First-principles data

- 4H-SiC (P63mc, #186), P63mc starting geometry: DFT-PBEsol ΔE relative to R3m -747.3 meV/atom